DFT results

LiZnCl3 (C2/m), sheet, 1 layer by HSE06+D3 -> mean distance to the nearest neighbour 2.307 Å, height between the outermost atoms 8.281 Å, lattice constant a 3.646 Å, lattice constant b 12.53 Å